Relaxed structures from a DFT study of interstitial O near the interface of amorphous HfO2 on amorphous In2O3

They can include metastable forms and reference structures, such as a clean host or a free molecule. Learned potentials proposed many of the starting structures, and made any amorphous part.

A periodic cell (Hf80In104O317, charge -2), relaxed in HSE06:
501
Lattice="11 11 0 -11 11 0 0 0 26.2338" pbc="T T T"
O -3.307 3.633 0.007
O 6.014 9.5 0.118
Hf 7.628 8.129 0.242
O -1.471 18.084 0.228
Hf -5.285 5.357 0.348
Hf -3.288 8.1 0.276
O -5.258 9.422 0.316
O 0.826 12.026 0.312
O -0.178 4.447 0.419
O -1.452 7.248 0.361
O 0.031 15.551 0.414
Hf -5.403 16.511 0.413
In 1.697 5.486 0.455
O 3.827 6.333 0.505
In 1.878 16.613 0.465
O 3.991 17.331 0.45
In -1.315 11.317 0.591
O -10.042 11.785 0.595
In 9.735 11.153 0.662
O -3.368 11.941 0.718
O 7.648 11.842 0.757
O 2.563 3.576 0.964
O 2.714 14.635 0.983
In 3.303 8.222 1.085
O 1.698 9.601 1.054
O -8.274 9.693 1.088
In -6.889 8.197 1.28
In -5.33 11.296 1.416
In 0.737 13.869 1.414
In 0.612 2.799 1.467
In 5.557 11.075 1.544
O 3.651 12.204 1.534
O 6.684 6.941 1.589
O -4.413 7.009 1.575
O 8.729 9.308 1.627
O -2.373 9.467 1.628
O -7.271 12.252 1.627
In -0.118 8.46 1.808
In -0.185 19.201 1.827
O -1.146 12.979 1.927
O -1.21 1.843 2.016
O 1.638 7.093 2.024
In 7.811 13.784 2.027
O 1.679 18.165 1.98
In -3.121 13.844 2.07
O -5.446 15.527 2.137
O 5.554 15.549 2.158
O 3.921 9.62 2.413
In -8.944 11.117 2.466
O 5.965 12.922 2.549
In 2.218 11.016 2.575
O -4.916 12.948 2.656
In -6.791 13.995 2.728
In 4.128 14.019 2.669
O 0.855 4.641 2.891
O 0.98 15.7 2.925
O -2.826 4.674 3.115
O 0.311 20.965 3.056
O 0.182 10.229 3.214
O 1.379 12.881 3.249
O -2.82 15.609 3.216
O 1.205 1.84 3.33
O -6.671 7.463 3.312
In -3.426 9.307 3.345
O -5.337 10.192 3.316
In -4.758 6.086 3.439
In 7.822 9.278 3.446
In -0.928 5.438 3.466
O 6.033 10.273 3.549
In -4.656 17.03 3.498
O 4.42 7.014 3.626
O -0.94 7.521 3.585
In -0.879 16.253 3.606
O -0.829 18.346 3.692
In 2.438 6.255 3.754
In 2.329 17.362 3.764
In -0.705 12.341 3.928
In -0.929 1.329 4.093
O 3.377 4.331 4.149
O -2.755 12.887 4.086
O 8.086 13.072 4.068
O 3.45 15.512 4.154
O -3.788 7.639 4.384
O 7.385 7.59 4.429
In 4.283 8.941 4.467
O -8.246 10.535 4.527
In 1.452 3.483 4.626
In -4.652 11.949 4.62
In 6.299 12.085 4.603
O 2.724 10.557 4.709
O -6.607 13 4.699
O 4.317 13.077 4.656
In 1.544 14.536 4.658
In -6.713 9.032 4.784
O 8.564 10.594 4.808
O -0.591 14.339 4.758
O -0.686 3.345 4.961
O -3.087 10.392 5.045
In 0.872 20.558 5.034
O 2.241 7.976 5.115
In 0.85 9.594 5.133
In -2.897 3.84 5.208
O 2.31 18.967 5.215
In -2.759 14.619 5.348
O -4.713 5.189 5.366
O -4.63 16.074 5.437
O 1.268 5.526 5.495
In -2.054 7.596 5.547
O -1.734 5.584 5.575
O 1.256 16.533 5.587
In -1.902 18.462 5.644
O -1.732 16.439 5.691
O -0.09 0.442 5.771
O -0.275 11.469 5.769
In -6.238 14.777 5.815
In 4.743 14.798 5.822
O -5.839 10.808 6.238
In -7.758 11.893 6.16
In 3.302 11.89 6.219
O -4.274 13.451 6.203
O 6.686 13.659 6.217
O 5.354 11.052 6.3
O 1.874 2.566 6.445
O 4.761 8.166 6.447
O 1.859 13.525 6.439
O -0.639 8.869 6.474
O -0.485 19.813 6.484
O -6.312 8.033 6.601
In -1.97 10.563 6.731
In -0.241 4.787 6.818
In 2.568 6.734 6.833
In 9.148 10.451 6.75
In -0.237 15.879 7.044
In 2.557 17.695 6.96
O 4.147 5.369 7.135
In 6.013 6.492 7.073
O 7.713 7.973 7.14
In -5.019 6.416 7.172
O -3.377 7.861 7.153
O 4.156 16.292 7.23
O 4.247 13.431 7.493
O -6.747 13.466 7.481
O -1.277 14.066 7.504
In 0.415 1.573 7.586
In 0.363 12.601 7.567
O -8.987 10.92 7.672
O 1.912 10.907 7.66
O -1.091 3.114 7.758
In 5.794 9.456 7.796
In -4.961 12.435 7.848
In 6.109 12.479 7.83
In -5.282 9.438 7.87
O 1.515 5.013 8.081
O -3.556 10.802 8.131
O 7.541 10.843 8.079
O 1.572 15.99 8.161
O 1.529 7.697 8.337
O -0.881 17.41 8.325
O -1.186 5.98 8.448
O -0.847 11.11 8.464
O 10.264 11.053 8.453
O -3.681 16.232 8.538
In 2.952 3.661 8.556
O -3.815 5.212 8.635
In 0.447 9.411 8.595
In 2.978 14.614 8.588
O 1.74 18.657 8.578
In 0.487 20.263 8.639
O 5.959 7.727 9.006
O 4.742 10.954 8.971
O -6.242 11.061 9.028
In -2.682 18.194 9.035
In -2.807 7.225 9.069
O -5.038 7.784 9.112
O 1.562 2.178 9.397
In -1.978 3.974 9.424
O 1.572 13.141 9.411
In -2.247 14.48 9.357
In 0.619 6.181 9.505
In 2.743 11.335 9.618
O -4.351 13.458 9.566
O -1.378 8.817 9.676
In -8.266 11.377 9.653
O 6.547 13.328 9.662
In 0.715 17.04 9.739
O -1.368 19.857 9.683
In 8.717 10.841 9.989
O -0.5 15.319 10.022
O 4.107 4.361 10.071
In -2.375 10.802 10.071
In -4.896 15.568 10.091
O 4.054 15.183 10.213
In 6.06 15.361 10.179
O 1.476 9.908 10.409
O -0.281 4.548 10.525
O -9.532 9.964 10.451
O -1.583 1.877 10.629
O -1.684 12.771 10.642
O 6.753 9.964 10.797
In 5.666 11.743 10.797
In -5.417 11.978 10.848
O -4.374 10.097 10.887
In 0.406 2.665 11.144
In 5.73 8.018 11.096
In 0.451 13.903 11.146
O -3.041 18.302 11.132
O -3.07 7.332 11.17
In -5.326 7.993 11.177
O -3.084 4.27 11.269
O -7.397 7.427 11.3
O 3.617 7.409 11.255
O -3.139 15.275 11.269
O 0.599 7.065 11.356
O 3.713 11.974 11.354
O -7.382 12.253 11.356
O 0.48 18.174 11.444
O 1.685 15.804 11.551
O -5.231 5.857 11.695
O 5.802 5.935 11.683
In -1.241 8.222 11.743
In -1.293 19.269 11.788
O 1.998 4.216 11.895
In 3.764 5.403 11.948
In 2.041 8.565 11.876
In 2.012 19.586 11.893
O 9.063 10.287 12.04
In 3.679 16.411 11.961
O -2.049 10.177 12.173
In -2.646 13.617 12.414
In 8.325 13.557 12.406
O 6.776 12.163 12.465
O -4.267 12.309 12.484
In 0.284 5.319 12.648
In -3.327 5.86 12.698
In -3.299 16.87 12.713
O 0.943 1.451 12.825
O 1.173 12.779 12.786
O -0.752 14.685 12.862
O -0.736 3.564 12.972
In 3.215 13.11 12.986
In -8.016 13.436 13.039
In 0.242 16.524 12.998
O 5.82 8.705 13.143
In -3.988 10.348 13.113
O -6.404 14.713 13.118
O 4.43 14.71 13.13
O -5.168 8.661 13.2
O 0.199 8.946 13.205
In 7.209 10.254 13.204
O -1.425 6.678 13.27
O 0.201 20.041 13.3
In 10.425 10.941 13.44
O -1.488 17.794 13.383
O -7.881 9.122 13.549
O 3.096 9.042 13.583
In -0.865 10.665 13.81
O 9.21 12.516 14.046
O -1.686 12.569 13.997
O 7.179 14.457 14.13
O 4.036 6.073 14.161
O -3.709 14.556 14.153
O 4.026 17.103 14.188
O 1.472 15.127 14.318
O 1.668 3.747 14.427
O 0.924 6.287 14.44
O -4.169 5.997 14.568
O 3.661 11.956 14.624
O -7.332 12.089 14.561
Hf 0.19 13.629 14.555
O -4.254 17.058 14.558
Hf 0.108 2.602 14.665
Hf -6.505 8.127 14.749
Hf 4.554 8.086 14.694
O 8.774 9.365 14.659
O 0.825 17.576 14.737
In 2.222 10.386 14.849
In -8.736 10.53 14.773
Hf -5.532 15.346 14.787
Hf 5.413 15.348 14.799
Hf -0.468 7.687 14.931
O -2.003 9.201 14.926
O -4.024 11.308 15.104
O 0.518 11.496 15.109
Hf -0.521 19.076 15.133
O 0.482 0.541 15.227
O 6.865 11.348 15.155
Hf 2.485 5.456 15.485
Hf 2.429 16.54 15.526
Hf 7.91 13.206 15.602
Hf -3.031 13.251 15.575
O -1.283 14.624 15.644
O -1.364 3.589 15.676
O 1.061 8.733 15.712
O 1.205 19.956 15.725
O 6.204 8.447 15.809
O -4.859 8.366 15.872
O 3.596 14.89 15.919
O 3.673 3.889 15.979
O -7.14 9.812 16.044
O 3.85 9.73 16.077
O -1.67 6.458 16.209
Hf 4.932 11.618 16.199
Hf -6.084 11.669 16.163
O -5.066 13.607 16.214
O 5.883 13.626 16.239
O 3.317 7.2 16.283
O -1.767 17.547 16.255
O 3.319 18.247 16.326
Hf -3.788 6.853 16.421
Hf -3.829 17.856 16.443
Hf 8.067 10.077 16.488
O 0.961 13.407 16.54
Hf -2.823 10.151 16.604
O 9.1 11.835 16.62
O -1.836 11.936 16.561
O 0.826 2.455 16.707
O -5.267 5.391 16.672
O -5.272 16.39 16.7
O -0.973 20.374 16.92
Hf -1.597 15.742 17.247
Hf -1.62 4.691 17.303
O 1.725 5.081 17.332
Hf 2.263 8.531 17.348
O -0.813 9.826 17.299
Hf 0.045 0.759 17.444
O -4.767 10.71 17.423
Hf 0.097 11.727 17.445
O -2.977 14.272 17.442
O 1.736 16.07 17.363
Hf 2.252 19.581 17.374
O -3.002 3.218 17.494
O 6.246 10.715 17.492
Hf 2.559 3.136 17.643
O -7.38 12.181 17.584
Hf 2.564 14.126 17.611
O -2.976 8.376 17.695
O 3.716 12.211 17.651
O 7.818 8.385 17.763
O 1.688 10.47 17.753
O -9.536 10.418 17.975
Hf -4.769 15.01 17.991
Hf 6.223 15.019 17.988
O 0.644 7.502 18.131
O 0.663 18.501 18.094
O -3.334 5.633 18.221
O -3.352 16.633 18.247
O 4.387 14.489 18.548
O -6.598 14.416 18.569
O -0.398 4.455 18.794
O 8.482 10.378 18.846
O -0.396 15.454 18.757
Hf -1.072 19.629 18.839
Hf -1.021 8.617 18.888
O -2.685 10.469 18.87
O 1.489 12.657 18.948
O 1.491 1.69 18.997
O -0.943 1.574 19.081
Hf -4.527 9.727 19.126
Hf 6.574 9.679 19.135
O -0.928 12.544 19.064
O 3.148 9.038 19.177
O -7.766 9.08 19.156
Hf 1.188 5.837 19.345
O -5.134 7.846 19.328
Hf 2.943 11.152 19.34
Hf 1.198 16.829 19.333
O 5.806 7.862 19.375
Hf -8.105 11.185 19.391
O 2.119 3.918 19.613
O 3.108 6.301 19.579
O 2.114 14.89 19.61
O 3.123 17.293 19.555
O -1.983 7.197 19.947
O 4.96 10.713 19.931
O -6.058 10.805 19.906
O -1.997 18.241 19.919
Hf 0.224 2.934 20.147
Hf 0.226 13.932 20.113
O -4.885 15.476 20.071
O 6.133 15.466 20.073
Hf -3.868 6.4 20.229
Hf -3.882 17.417 20.206
O -0.549 9.935 20.305
O -0.515 20.922 20.271
Hf -2.11 11.621 20.441
Hf -6.984 7.684 20.48
Hf 3.989 7.701 20.516
Hf 8.926 11.593 20.467
Hf -6.925 14.672 20.531
Hf 4.083 14.665 20.513
O 0.448 7.471 20.611
O -3.837 12.817 20.623
O 0.449 18.441 20.583
O 7.201 12.799 20.657
O -7.371 12.721 20.819
O 3.656 12.7 20.798
O -3.903 10.236 21.087
O 7.177 10.25 21.074
O 0.27 4.925 21.166
O -9.089 10.746 21.215
O 1.927 10.735 21.185
O 0.265 15.915 21.152
O -2.58 5.117 21.303
O -1.444 13.502 21.338
O -2.595 16.148 21.266
O -1.422 2.465 21.397
O -5.538 6.678 21.463
O 5.435 6.654 21.466
Hf -5.398 11.792 21.581
Hf 5.617 11.761 21.564
Hf 0.824 20.087 21.719
Hf -1.131 6.539 21.847
Hf 0.82 9.109 21.75
Hf -3.608 14.529 21.82
Hf -1.121 17.527 21.828
Hf 7.428 14.495 21.885
O 1.09 2.48 21.985
O 3.169 4.709 21.983
O -3.227 7.565 22.029
O 1.075 13.49 21.96
O 3.176 15.707 21.955
O -3.241 18.576 22.025
O 2.756 19.085 21.991
O 2.759 8.099 22.066
O -5.66 13.868 22.159
O 5.358 13.854 22.155
O -1.761 11.138 22.388
O 9.294 11.103 22.414
O -1.009 19.505 22.618
O -1.025 8.526 22.659
O -6.791 10.944 22.745
O 4.248 10.93 22.75
Hf -8.55 12.079 22.817
Hf 2.477 12.082 22.756
Hf 8.018 9.534 22.908
Hf -3.021 9.565 22.88
Hf 1.301 4.446 22.98
Hf 1.293 15.433 22.984
O 0.687 6.481 23.136
O 0.693 17.474 23.123
O -4.588 4.828 23.167
O -4.611 15.825 23.166
Hf -0.806 1.752 23.332
Hf -0.859 12.833 23.272
Hf 6.366 6.847 23.358
Hf -4.596 6.86 23.393
O -4.973 8.876 23.541
O -4.287 11.343 23.535
O -2.862 13.808 23.492
O -2.817 2.832 23.614
Hf 4.399 4.412 23.645
O 6.072 8.873 23.56
O 6.768 11.329 23.565
Hf 4.406 15.407 23.606
O 0.748 11.595 23.703
O 1.127 9.015 23.834
O -10.21 11.594 23.829
O -8.012 13.82 23.822
O 2.971 13.815 23.791
O 1.129 20.034 23.805
O -1.723 6.205 23.927
O 4.443 6.474 23.9
O -1.713 17.239 23.88
O 4.482 17.457 23.873
O -0.228 3.62 23.991
Hf 2.534 7.322 24.033
O -0.273 14.669 23.99
Hf 2.573 18.311 23.96
O 2.442 5.211 24.509
Hf -6.032 10.303 24.548
O 2.477 16.209 24.48
Hf 4.983 10.274 24.608
Hf -0.602 7.861 24.704
O -2.629 8.82 24.726
Hf -0.558 18.854 24.676
O 8.561 8.946 24.776
O 3.077 11.422 24.815
O -7.536 8.907 24.927
O -7.904 11.445 24.875
O -1.767 12.158 24.971
O 9.319 12.125 25.072
Hf -3.662 12.851 25.103
In -1.683 4.581 25.232
O 3.42 8.893 25.181
Hf 7.343 12.697 25.158
O -4.194 17.592 25.348
O -4.125 6.54 25.376
Hf 1.44 10.384 25.415
In -1.575 15.812 25.401
Hf -9.284 10.118 25.535
O 4.979 14.836 25.464
O -6.008 14.884 25.514
O 1.161 7.24 25.628
O -5.575 12.113 25.611
O 5.408 12.065 25.634
O 1.258 18.311 25.575
O -0.446 9.609 25.933
In -7.47 13.244 25.888
In 3.546 13.215 25.853
O -3.149 14.646 26.218
O -0.149 20.45 26.215
